First-principles data

Formula	Case	Theory	Remark	Bader atomic charge of Zr [e]	Q_Bader(ligands, total) [e]	Outward shift of the Zr atom [angstrom]	Length of the shortest bond between Zr and a surface atom [angstrom]	Remaining back-bond count of the Zr atom to the surface
amorphous-phase ZrF4	top Zr atom (originally bonded to 6 F) carrying 1 NH3, 1.39 nm² cell	r2SCAN+rVV10	one site of one small amorphous model	2.86	0.15	-0.10	2.06	5